RPBE//rev-vdW-DF2 run on the reaction CH3CH* → CH3* + CH* on Rh(211) (remark: not checked against measurements) finished: reaction energy (each species adsorbed separately) = -0.11 eV
transition-state theory on ωB97M-V//r2SCAN+rVV10 run on amorphous SiO2 with 4.1×10¹⁴ OH/cm², reaction O-H* + Ru(dmpd)2 → O-Ru(dmpd)* + Hdmpd (Ru(dmpd)2 = bis(2,4-dimethylpentadienyl)ruthenium) at a full inhibitor layer of bis(dimethylamino)dimethylsilane (bound by SiMe2(NMe2)2 + H* → SiC4H12N* + C2H7N; 2.1 per nm²), less one molecule per cell,, 1.45 nm² cell, gas at 10 Pa (remark: not checked against measurements; one patch of a glass that a learned potential made; the reference layer relaxed to a lower form; the slab has a lower form; with estimated vibrations) finished: log10 of the net rate per site in s⁻¹, ignoring competing reactions (150 °C) = -7.4, log10 of the net rate per site in s⁻¹, ignoring competing reactions (250 °C) = -6.2, log10 of the net rate per site in s⁻¹, ignoring competing reactions (350 °C) = -5.4
r2SCAN-D4//ωB97X-D3(BJ) run on gaseous Re(OH)3⁺, quartet, cation of: trihydroxorhenium (remark: a ground state's spin is unsure) finished: electronic energy of the doublet relative to the quartet = 0.20 eV
B2GP-PLYP-D3(BJ)//ωB97X-D3(BJ) run on gas-phase ion-pair formation e⁻ + W(CO)5(CNMe) → W(CO)4(CNMe)⁻ + CO⁺ + e⁻, CNMe: methyl isocyanide (remark: not checked against measurements) finished: thermochemical threshold energy at 0 K = 14.39 eV
r2SCAN + Boltzmann transport with a constant relaxation time run on LuPtAl (No. 62), r2SCAN structure, axes b < a < c (remark: this method missed its lab check on Hall coefficients for a constant mean free path; the mean Hall coefficient's sign depends on the scattering that is assumed) finished: ordinary weak-field Hall coefficient at 295 K (negative if electron-like) (field along a) = 3.75 ×10⁻¹⁰ m³/C, ordinary weak-field Hall coefficient at 295 K (negative if electron-like) (field along b) = 3.52 ×10⁻¹⁰ m³/C, ordinary weak-field Hall coefficient at 295 K (negative if electron-like) (field along c) = 3.72 ×10⁻¹⁰ m³/C, ordinary weak-field Hall coefficient at 295 K (negative if electron-like) (averaged over directions) = 3.66 ×10⁻¹⁰ m³/C
PBE0-D3(BJ) on r2SCAN+rVV10 geometries run on sp²-hybridized amorphous BN, reaction B-N + NH3 → B-NH2 + H-N of one molecule with one B-N bond, at one 1.46 Å bond picked as typical, with the attacked B bonded to 3 N, and the leaving N to 3 B at angles of 106° and 128° to the bond (remark: the glass is a bond-switching model; the molecule is no longer intact at the start) finished: computed gap of the cell at Γ (with the molecule beside it, before it reacts) = 4.04 eV
r2SCAN ΔSCF on r2SCAN+rVV10 geometries run on gaseous bis(acetylacetonato)palladium (Pd(acac)2), C atom (bonded to H and 2 C; one of 2 alike), isolated molecule (remark: its lab check passed, but lacked some of these elements) finished: core-level C 1s binding energy (from the vacuum level, calibrated to one measured line) = 289.51 eV, core-level C 1s binding-energy shift (relative to C bonded to 4 H in gaseous CH4) = -1.33 eV, initial-state part of the C 1s shift (relative to C bonded to 4 H in gaseous CH4) = 0.28 eV, final-state (screening) part of the C 1s shift (relative to C bonded to 4 H in gaseous CH4) = -1.61 eV
r2SCAN+rVV10 run on isolated slab with 6 metal-atom layers built from bulk P42/nmc HfO2 in the (001) orientation, indexed on a 3.6 × 3.6 × 5.2 Å cell, with 1 H2O taken up on each face per 25 Å² cell (remark: not checked against measurements; the film left that phase as it relaxed, and what it became depends on the search) finished: mean cation Bader charge in cation layer 1 (counted from the surface, mean of both faces) = 2.64 e, mean cation Bader charge in cation layer 2 (counted from the surface, mean of both faces) = 2.66 e, mean cation Bader charge in cation layer 3 (counted from the surface, mean of both faces) = 2.66 e